{"formula": "BeCO3", "sg": "P3121", "case": "gap: HSE06", "xc": "the Bethe-Salpeter equation (on r²SCAN's bands, from HSE06's gap)", "first optically allowed excitonic transition energy (using the HSE06 bandgap) [eV]": 6.27}